- Al3MgB8 (Pmmm): GGA-PBEsol lattice constant a 3.266 Å, lattice constant b 5.239 Å, lattice constant c 6.026 Å, density 3.088 g/cm³, mean distance to the nearest neighbour 1.945 Å, shortest distance from B to its first shell of neighbours 1.726 Å
- VTiO4 (P2_1/c), (001) plane strained biaxially by -1%: r²SCAN lattice constant a 5.362 Å, lattice constant b 4.489 Å, lattice constant c 5.441 Å, density 4.502 g/cm³, mean distance to the nearest neighbour 1.907 Å, shortest distance from O to its first shell of neighbours 1.882 Å
- CsRbCl2 (P-3m1): GGA-PBEsol lattice constant a 4.624 Å, lattice constant c 8.180 Å, density 3.172 g/cm³, mean distance to the nearest neighbour 3.331 Å, shortest distance from Rb to its first shell of neighbours 3.298 Å, longest distance from Rb to its first shell of neighbours 3.298 Å
- YLu (P-6m2): GGA-PBEsol lattice constant a 3.526 Å, lattice constant c 5.473 Å, density 7.437 g/cm³, mean distance to the nearest neighbour 3.411 Å, shortest distance from Lu to another atom 3.411 Å